Q: What does TPSSh give for the point defect W_{Nb} in triclinic NbSe2Cl2 (P-1, No. 2) (1/6 substitution)?
A: The calculated maximum gap around the Fermi energy is 0.659 eV, the calculated energy gap between occupied and unoccupied states is 0.653 eV, the total spin magnetic moment of the cell is 1 Bohr magnetons and the max. atomic spin moment m_s is 0.204 Bohr magnetons.

Q: What does PBEsol give for YLu5Ru4Ni2 (I4/mmm)?
A: The D(E) averaged from about 0.4 eV below to about 0.4 eV above E_F is 0.550 states/eV per atom, the Voigt–Reuss–Hill shear modulus is 56.86 GPa, the isotropic Young's modulus in the Voigt–Reuss–Hill (VRH) scheme is 148.1 GPa, the highest Γ-point phonon frequency of the simulation cell is 200.4 cm-1, the enthalpy of mixing ΔH_mix from the P4/mmm end members Y3Ru2Ni and Lu3Ru2Ni is 3.656 meV per atom and the Hill-averaged Poisson ratio is 0.303.

Q: What does MACE-MPA-0 (machine-learned potential) give for a neutral Al vacancy in Pt3NiCuAl3 (R3) (32-atom cell, from the pure elements)?
A: The formation enthalpy is 2.9 eV.

Q: What does HSE06 give for rhombohedral Ca4RhAg3 (10-10) (R-3m, No. 166) (7.3 Å thin film) (remark: doubtful: it includes the strain energy of another functional's geometry)?
A: The γ_surf is 0.7 J/m2.

Q: What does PBEsol give for tetragonal Ta3Ru4Al (P4/mmm, No. 123)?
A: The B_0 is 256 GPa.

Q: What does PET-OMat-S (machine-learned potential) give for the point defect Rh_{Ti} in alpha-TiCr2 (1/8 substitution)?
A: The energy of substitution is 0.0 eV.

Task: estimate the r2SCAN result for the point defect Zn_{Ge} in orthorhombic MgGeN2 (Pna2_1, No. 33) (1/8 substitution).
Answer: a 5.554 Å, lattice parameter b 6.612 Å, c 5.166 Å, ⟨d⟩ from the doped site to its 4 NNs 1.982 Å and relative variation of the volume per atom 1.037 %

Task: estimate the HSE06@PBE result for monoclinic AgBi2S3Cl (010) (P2_1/m, No. 11) (6.0 Å thin film).
Answer: calculated bandgap 1.9 eV

Q: What does AM05 give for a (101)-cut slab of MnFe2Al3 (roughly 8 Å in thickness, corresponding to a {310} face of the cubic parent)?
A: The D(E) averaged from about 0.2 eV below to about 0.2 eV above E_F is 1.110 states/eV per atom, the spin polarization ratio near the Fermi energy is -49.11 % and the max. atomic spin moment m_s is 2.640 Bohr magnetons.

Task: estimate the r2SCAN result for the point defect Ni_{Zn} in tetragonal ordered Mg1.5Zn0.5ScAu (P-4m2, No. 115) (1/4 substitution).
Answer: a 4.684 Å, c 6.723 Å, ⟨d⟩ from the doped site to its 8 NNs 2.766 Å and relative variation of the volume per atom -0.690 %

Task: estimate the r2SCAN result for the point defect Ni_{Co} (3-fold site) in cubic Mn2Co21B6 (Fm-3m, No. 225) (1/21 substitution).
Answer: energy of substitution -0.3 eV

Q: What does PBEsol give for a neutral Te vacancy (site 5 of 5) in Zn8Se3Te5 (Cm) (32-atom cell)?
A: The average outward displacement of the defect's nearest neighbors is -0.322 Å and the max. displacement of host atoms is 1.075 Å.

Task: estimate the r2SCAN+rVV10+SOC result for ZrAu2Ga (Fm-3m) (remark: doubtful).
Answer: D(E) averaged from about 0.2 eV below to about 0.2 eV above E_F 0.339 states/eV per atom

Task: estimate the LDA result for the neutral point defect V_{Mg} (site 3 of 3) in triclinic Mg3Cd3S2Te4 (P1, No. 1) (36-atom host supercell, chemical potentials taken from the elemental phases) (remark: doubtful: it includes the strain energy of another functional's geometry).
Answer: formation enthalpy 4.2 eV

Task: estimate the HISS result for rhombohedral CaLaAsSe (11-20) (R3m, No. 160) (6.4 Å thin film).
Answer: calculated bandgap 1.0 eV

Q: What does r2SCAN+rVV10 give for a neutral Li interstitial in MgCu2O4 (Imma) (28-atom cell, from the pure elements) (remark: doubtful: it includes the strain energy of another functional's geometry)?
A: The formation enthalpy is -4.1 eV.